First-principles data

The reaction Al(CH3CN)2* + 3 F* → Al vacancy + AlF3(CH3CN)2(g) at a top Al atom (originally bonded to 3 F and 3 O) on fluorinated α-Al2O3(0001), with 10.2 F per nm² (in a rebuilt form of the surface, 1.37 nm² cell) was studied in r2SCAN+rVV10 (remark: not checked against measurements; a state may be metastable; the surface has many rebuilt forms, and lower ones may exist), where its desorption energy of the etch product equals 5.90 eV.
Within PW6B95-D3(BJ)//ωB97X-D3(BJ), the gas-phase ligand exchange MoH2(EtCp)2 + Al(CH3)3 → MoH(EtCp)2(CH3) + AlH(CH3)2 (remark: not checked against measurements) is found to have a reaction enthalpy at 298 K of 78.3 kJ/mol.